Q: What does r2SCAN shifted to the HSE06 gap give for Fr₂Mg₃H₈ [C2/m]?
A: The zero-frequency electronic refractive index is 1.80, the clamped-ion dielectric permittivity ε(∞) is 3.22, the n at 589 nm is 1.85, the double refraction at long wavelengths is 0.022, the Δn at 589 nm is 0.026 and the constringence is 21.

Q: What does r2SCAN+rVV10 give for ordered Mg₀.₅Zn₀.₅Te [R3m]?
A: The average Bader volume per Mg atom is 7.4 Å³, the average Bader volume per Zn atom is 17.4 Å³ and the average Bader volume per Te atom is 49.0 Å³.

Task: estimate the DFT-r2SCAN result for NiPt [I41/amd].
Answer: color coordinate L* 87, a* 0.00, b* coordinate in CIELAB colour space 5 and CIELAB chroma C* 5

Task: estimate the DFT-r2SCAN result for Fe₂NiRuP₂ [Pmc2₁].
Answer: net spin moment 0.57 μB per atom

Task: estimate the DFT-r2SCAN result for ZrTiSnO6 [P42nm].
Answer: basal-plane hole effective mass 1.8 m₀ and mh* along c 2.0 m₀

Task: estimate the r2SCAN+U+rVV10 result for Na5FeCl8 [Cmmm].
Answer: TCW -4.1 K

Q: What does r2SCAN+rVV10 give for Cs2PaUSe6 [Fm-3m]?
A: The ΔEf is -1.56 eV per atom.

Task: estimate the r2SCAN+rVV10 result for platinum(IV) sulfide (PtS₂) [R3̄m] (remark: elastically unstable).
Answer: density ρ 6.47 g/cc
In experiments on PtS2 (P-3m1), the density is 7.85 g/cm³ (300 K).

Task: estimate the DFT-r2SCAN result for CaPd₆Au₆ [Immm].
Answer: reflectance at 450 nm 50 %, reflectance at 550 nm 54 %, reflectance at 633 nm 57 % and reflectance at 650 nm 58 %

Q: What does DFT-r2SCAN give for LaCuAgSi₂ [I4̄m2]?
A: The lanthanum 5d occupation number per atom is 2.3, the lanthanum 5d band centre (filled states only, Fermi level at zero) is -2.74 eV, the lanthanum 4f occupation number per atom is 0.2, the lanthanum 4f band centre (filled states only, Fermi level at zero) is -1.97 eV, the copper 3d occupation number per atom is 9.7 and the copper 3d band centre (filled states only, Fermi level at zero) is -3.27 eV.

Task: estimate the DFT-r2SCAN result for TiNi4Pt [F-43m].
Answer: average Bader volume per Ti atom 9.3 Å³, average Bader volume per Ni atom 10.9 Å³ and average Bader volume per Pt atom 18.7 Å³

Q: What does r2SCAN+rVV10 give for C3H10ClNO3 [P212121]?
A: The ΔEf is -0.67 eV per atom.